{"compound": "antipolar o-ZrO2 (001) film (Pbca, freestanding, 6 cation layers thick)", "system": "clean surfaces, biaxial strain ε = -3%, indices of the 10.1 × 5.3 × 5.1 Å bulk cell", "method": "r²SCAN+rVV10", "remark": "not checked against measurements", "surface energy (mean of both faces, relative to the equally strained crystal) [J/m²]": 2.02, "energy relative to the bulk monoclinic (P21/c) phase without strain [meV per cation]": 637.6, "energy of the equally strained crystal that it was cut from relative to the bulk monoclinic (P21/c) phase without strain [meV per cation]": 115.0, "magnitude of the difference between its faces' vacuum levels [eV]": 0.00}